Simulation summary

When the added Mo atom (originally bonded to 4 Mo) carrying 5 CO on adatom-bearing Mo(110) (1.75 nm² cell) is calculated with r2SCAN+rVV10 (remark: a ligand lies nearer to the terrace than to the adatom; a state may be metastable), the length of the Mo atom's shortest bond to the surface is 2.67 Å and the number of the Mo atom's remaining bonds to the surface is 4.